second intermediate in the aqueous cleavage of the Si-Si bond of SiHF-Si on an edge of a ten-atom cage cut from silicon and capped with H, as on a (100) face (a cluster model of silicon) by HF2⁻ with NH4⁺, 3 further explicit waters, etchant at 1 mol/L, its parts already together, associative path; at this point: with the bond broken and a new group on the center by B3LYP-D4/C-PCM -> silicon–silicon separation along the bond to the leaving group 5.714 Å
SnF₄ (001), reaction Sn(dmae)* + F* + Hdmae(g) → Sn(dmae)2* + HF(g) (dmae = 2-dimethylaminoethoxide) at a top Sn atom (originally bonded to 6 F), 1.65 nm² surface cell by rev-vdW-DF2//r²SCAN+rVV10 (remark: not checked against measurements) -> ligand uptake energy (negative = exothermic) 0.01 eV